Simulation summary

At the PET-OMat-S (machine-learned potential) level, tetragonal InGa₄P₅ (I4̄m2) (remark: without LO-TO splitting) shows a highest phonon wavenumber at q = 0 (without LO–TO splitting) of 367 cm^-1.

At the PBEsol level, tetragonal Ti₂MoNi (P4/mmm) (remark: without LO-TO splitting) shows a highest phonon wavenumber at q = 0 (without LO–TO splitting) of 309 cm^-1.

At the PBEsol level, Sc4PtNi2Au (R-3m) (remark: without LO-TO splitting) shows a highest phonon wavenumber at q = 0 (without LO–TO splitting) of 257 cm^-1.

According to PBEsol, La4GaSb (C2/c) (remark: without LO-TO splitting) has a highest phonon wavenumber at q = 0 (without LO–TO splitting) of 155 cm^-1.